Computed values

trilayer nickelate La4Ni3O8 | PBE | electron spin polarization in an energy window around EF: -33.56 % | largest local magnetic moment (spin contribution): 0.533 μ_B